A nearest-neighbor Vac_Zn–Ag_Zn pair in wurtzite zinc monoxide (charge -2, spin 1/2, about Cs symmetry, nucleus: O with 3 Zn at 1.92 to 1.97 Å and 1 Ag at 2.07 Å, 2.07 Å from the atom with the most spin) was studied in HSE06 hybrid DFT, where its p-projected spin magnetization within the atom's PAW sphere equals 0.061 electrons.

Within r2SCAN meta-GGA, an extra Mg atom in amorphous NbN (relaxed from the largest voids, mean over sites) (remark: not checked against measurements; a learned potential made the glass; an estimate, as the glass settled further at some sites; the glass settled further at some sites) is found to have a solution energy with respect to elemental bulk Mg of 0.09 eV.

Within HSE06 on r²SCAN geometries, an O atom (bonded to 3 Ga; 3.81 Å from the defect) at interstitial H (charge +1; as a hydroxyl; nearest metals Zn at 2.4 Å, Ga at 2.5 Å, Ga at 2.5 Å, In at 2.7 Å and In at 2.8 Å) in amorphous phase of In-Ga-Zn-O with 1:4:1 cation stoichiometry (remark: such values missed their lab check; a learned potential made the glass) is found to have a C_Q(¹⁷O) of -4.34 MHz.

Within rev-vdW-DF2//r²SCAN+rVV10, the reaction Si-N-H* + AlMe3 → Si-N-AlMe2* + CH4 (next cycle's ligand exchange; following N-H* + SiCl4 → N-SiCl3* + HCl and then N-SiCl3* + NH3 → N-SiCl2(NH2)* + HCl and then N-SiCl2(NH2)* + NH3 → N-SiCl(NH2)2* + HCl and then N-SiCl(NH2)2* + NH3 → N-Si(NH2)3* + HCl; the grafted Si is bonded to one NH of the surface) on β-Si3N4(0001) slab with 6.0 NH2 and 6.0 NH surface sites per nm² (1.50 nm² cell) (remark: not checked against measurements) is found to have a reactant adsorption energy (negative if bound) of -1.44 eV, an energy of the separated products relative to the separated reactants of -1.86 eV, an energy of the separated products relative to the separated reactants for the best site identified of -2.18 eV, a pre-desorption reaction energy E_rxn (vs. separated reactants) of -1.96 eV and a desorption energy of the gaseous byproduct of 0.10 eV.

Within DFT (PBEsol), Nb3 cluster adsorbed on the bare theta-TaN(0001) surface with Ta termination (lowest flat-lying form) is found to have a shortest Nb-Nb internuclear distance in the cluster of 2.52 Å, a d_min(Ta_surf) of 2.67 Å, a cluster charge by Bader (QTAIM) partitioning of -0.08 e, a net spin magnetisation of the cluster by Hirshfeld partitioning of 0.0 μ_B and an adhesion energy from a single-point free-cluster reference at the supported geometry (positive if bound) of 13.53 eV.

A C atom (in C2H3O2; bonded to 3 H and C) of reacted acetic acid (split into C2H3O2 (on Y) and H (on O)) on hydroxylated cubic bixbyite Y2O3(111) (3.1 bridging OH/nm²) (coverage 0.52 per nm²) was studied in r²SCAN ΔSCF on r²SCAN+rVV10 geometries (remark: its lab check passed, but had no case like this; other products may be lower), where its EB(C 1s) (adsorbate-free surface E_vac = 0, calibrated to one experimental line) equals 289.94 eV.

SiH2Cl2 adsorbed on fluorinated α-Al2O3(1-102), with 8.2 terminal F and 8.2 bridging F per nm² (coverage 0.82 per nm², intact) was studied in r²SCAN+rVV10 (remark: the surface is metastable, as it has a lower form), where its net charge of the adsorbed species by Bader partitioning equals 0.03 e and its vacuum energy level shift on adsorption equals -0.07 eV.

An O atom (bonded to C, and to In of the surface) of intact adsorbed HCOOH on InP(110) (clean surface) (coverage 0.68 per nm²) was studied in r²SCAN+rVV10, where its interatomic distance between bonded O and C atoms equals 1.23 Å, its O–In bond length to the surface equals 2.29 Å and its z coordinate relative to the highest non-hydrogen atom of the slab without adsorbate equals 1.1 Å.

MoF6 adsorbed on Mo(110) precovered with 10.7 O per nm² (1.12 nm² cell) was studied in rev-vdW-DF2 (remark: this method missed its lab check on clean surfaces; the layer rearranges into a higher form than its reference, and a lower one may exist; an adsorbed state may be short-lived; the layer has a lower arrangement that the search missed), where its energy of adsorption (negative = exothermic) equals -1.38 eV and its adsorption energy difference from the bare surface (positive if weaker) equals 1.22 eV.

Within DD-r²SCAN, Zn_Mg in periclase (magnesium monoxide) (net spin 1 μB at charge +1 and 0 μB at charge 0) (remark: such values missed their lab check) is found to have a Franck–Condon relaxation energy in charge state +1 after a vertical transition from charge state 0 of 0.87 eV, a S (q = +1, from the q = 0 geometry) of 13, a ħΩ (charge +1, +1/0 configuration coordinate) of 54 meV, a Franck–Condon relaxation energy in charge state 0 after a vertical transition from charge state +1 of 1.04 eV, a S (q = 0, from the q = +1 geometry) of 15 and a ħΩ (charge 0, +1/0 configuration coordinate) of 61 meV.

Within r²SCAN ΔSCF, F on C's site next to Ga on Si's site in 4H-SiC in P63mc (4H polytype, charge +2, on the Si site with 4 C at 1.89 to 1.90 Å and the C site with 4 Si at 1.89 Å, atom: Ga with 3 C at 1.93 to 1.94 Å and 1 F at 2.36 Å, part of the defect) (remark: such values missed their lab check, which had only other elements) is found to have a Ga 2p core-level binding energy shift relative to substitutional Ga on the Si site in charge state -1 of 2.17 eV, a Ga 2p BE shift due to initial-state effects, relative to the Ga-on-Si defect at q = -1 of 2.07 eV and a core-hole screening contribution to the Ga 2p binding-energy shift with respect to substitutional Ga_Si with charge -1 of 0.10 eV.

non-crystalline Al3V (melt-quenched, begun with parallel moments) was studied in r²SCAN on PBEsol geometries (remark: some moments ended antiparallel, which may not be the lowest order; this functional tends to overestimate metals' moments; a learned potential made the glass), where its mean on-site moment magnitude equals 0.17 μ_B and its maximum local moment size equals 1.72 μ_B.

C on N's site next to C on N's site in Si2N2O in Cmc21 (charge -1, spin 1/2, about C1 symmetry, nucleus: O with 2 Si at 1.61 to 1.63 Å, 2.79 Å from the atom with the most spin) was studied in DD-PBE0 on HSE06 geometries, where its isotropic hyperfine interaction with the oxygen-17 nucleus equals -13.5 MHz, its electron–nuclear dipolar coupling constant T for ¹⁷O (A∥ = A_iso + 2T) equals -2.10 MHz, its oxygen-17 quadrupole coupling constant (QCC) equals -5.29 MHz and its Voronoi atomic spin population ρ equals 0.013 electrons.

Within HSE06 hybrid DFT, a nearest-neighbor Vac_B–O_N pair in c-boron nitride (charge 0, spin 1, about C3v symmetry, nucleus: B with 4 N at 1.51 to 1.58 Å, 1.51 Å from the atom with the most spin, mean of 3 alike) (remark: in a test radical the isotropic part was over 25% off the all-electron value) is found to have a smallest-magnitude principal value of the ¹¹B hyperfine tensor of -6.14 MHz, an intermediate-magnitude principal value of the ¹¹B hyperfine tensor of -9.17 MHz, a boron-11 HFC principal value (largest in magnitude) of -9.92 MHz and a core-polarization contribution to the ¹¹B isotropic hyperfine coupling constant of 0.91 MHz.

the reaction Si(CH3)(N(C(CH3)(NCH3))(CH3))* → SiN(C(CH3)(NCH3))(CH3)* + CH3* on Ni(111) was studied in r²SCAN+rVV10//rev-vdW-DF2 (remark: not checked against measurements), where its ΔE_rxn (species adsorbed separately) equals 0.46 eV.

The reaction Ga (adatom) + Si (top layer) → Ga (top layer) + Si (adatom) (an adatom's exchange into the top layer) on clean Si(001)-(2×1) under −1.5% biaxial strain (2.29 nm² cell) was studied in r²SCAN+rVV10 (remark: not checked against measurements), where its E_act equals 1.69 eV and its backward reaction barrier equals 1.10 eV.

Within optB86b-vdW on r²SCAN geometries, In_Ta in Ta2N (tantalum heminitride) in P-31m (remark: not checked against measurements) is found to have an In impurity formation energy, referenced to bulk In and bulk Ta of 3.31 eV.

Within r²SCAN+rVV10//rev-vdW-DF2, SiH2Cl2* → SiHCl2* + H* on the Si-terminated NbSi2(10-12) surface with 3.9 N(CH3)2/nm² preadsorbed (1.53 nm² cell) (remark: not checked against measurements; an adsorbed state may be short-lived; it may split as it lands; the surface itself rearranges; the layer rearranges into a higher form than its reference, and a lower one may exist) is found to have a ΔE_rxn (species adsorbed separately) of -0.22 eV.

A nearest-neighbor Li_Ga–Cl_O pair in β-gallium sesquioxide (charge 0, spin 1/2, on the Ga site with 4 O at a mean 1.84 Å and the O site with 3 Ga at a mean 1.91 Å, about C1 symmetry, nucleus: Ga with 6 O at 1.92 to 2.08 Å, 2.0 Å from the atom with the most spin) was studied in PBEsol on HSE06 geometries, where its CQ(⁶⁹Ga) equals 9.95 MHz and its Voronoi atomic spin population ρ equals -0.005 electrons.

Within r²SCAN+rVV10, Cu(100)-supported Nb4 cluster (lowest form found, unreacted with the surface) (remark: this method missed its lab check) is found to have a cluster binding energy per atom vs. separated adatoms on the surface (positive = bound) of 1.72 eV, a reaction energy for cluster(N) → cluster(N−1) + isolated adatom, all adsorbed of 2.72 eV, an E_f/atom, referenced to the bulk metal of 1.32 eV, a mean adsorption energy per atom relative to free atoms (positive = exothermic) of 5.44 eV and an energy required to break up into separate 2- and 2-atom clusters on the surface of 2.29 eV.

A Zn atom (bonded to 4 O; 3.47 Å from the defect) at an O vacancy with two H 4.3 Å away (charge 0; as two H on metals; the missing O was bonded to 4 In; the metals nearest to the vacant site are In at 2.2 Å, In at 2.7 Å, In at 2.7 Å, In at 2.9 Å and Zn at 3.0 Å) in amorphous InZnO_x (In/Zn = 1/2) was studied in HSE06 on r²SCAN geometries (remark: such values missed their lab check; a learned potential made the glass; includes a lasting rearrangement of the glass), where its ⁶⁷Zn quadrupole coupling constant (C_Q) equals 24.9 MHz.

Hg on Si's site in zinc-blende SiGe in F-43m (an ordered alloy, charge 0, spin 1, about C3v symmetry, nucleus: Ge with 4 Si at 2.40 to 2.41 Å, 3.83 Å from the atom with the most spin, mean of 6 alike) was studied in HSE06 hybrid DFT (remark: the ground state is unsure; the isotropic part lacks core polarization), where its a_iso(⁷³Ge) equals -3.04 MHz and its b(⁷³Ge) (hyperfine tensor with A∥ = a + 2b) equals -1.09 MHz.

Within PW6B95-D3(BJ)//ωB97X-D3(BJ), the protonolysis reaction Ti(OH)3I(g) + H2O(g) → Ti(OH)4(g) + HI(g) (remark: the same calculation in ωB97M-V missed its lab check on transition metals' reaction enthalpies) is found to have a ΔHr(T = 298 K) of 24.4 kJ/mol.

monoclinic (P21/c) HfO2 with La on 6.25% of the cation sites and compensating vacancies on 1.56% of the O sites (clamped to the polar phase's (111) plane at +3% biaxial strain, in its own lowest orientation, one quasi-random Hf30La2O63 cell) was studied in r²SCAN+rVV10 (remark: not checked against measurements), where its relative energy with respect to the ferroelectric Pca2_1 film equals -37.1 meV per formula unit.